First-principles data

ordered Ge<sub>1.5</sub>Si<sub>1.5</sub>N<sub>4</sub> (P-6, hexagonal) by r2SCAN meta-GGA → volume 11.3 Å³/atom
ordered SnTe<sub>0.25</sub>S<sub>1.75</sub> (P3m1, trigonal), (0001) in-plane biaxial strain of -1.5% by GW (G0W0@r²SCAN) → computed band gap 1.58 eV
CHf<sub>2</sub>Tl (P6<sub>3</sub>/mmc, hexagonal), uniaxial strain ∥ [0001]: -1.5% by DFT (PBEsol) → computed band gap 0.00 eV
Li<sub>2</sub>O<sub>3</sub>Si (Cmc2<sub>1</sub>, orthorhombic), uniaxial strain ∥ [010]: +2.4% by PET-MAD-S 1.6+D3(BJ) (machine-learned potential) → energy relative to the unstrained cell 2.124 meV/atom, uniaxial stress, positive in tension 2.960 GPa
Al<sub>4</sub>C<sub>6</sub>Nb<sub>3</sub> (R-3m, rhombohedral) by DFT (PBEsol) → density of states within about 0.4 eV of the Fermi level 0.257 states/eV per atom
Hf<sub>2</sub>Se<sub>4</sub>Te<sub>2</sub>V (C2/m, monoclinic) by DFT-LDA → density of states within about 0.2 eV of the Fermi level 0.723 states/eV per atom
LaSb (P4/mmm, tetragonal) by HSE06 hybrid DFT (remark: doubtful) → density of states within about 0.2 eV of the Fermi level 0.264 states/eV per atom, mean Fermi velocity 5.722 10⁵ m/s
CrO<sub>6</sub>W (P4/nmm, tetragonal), pressurized to 10 GPa by DFT (PBEsol) → density of states within about 0.4 eV of the Fermi level 0.145 states/eV per atom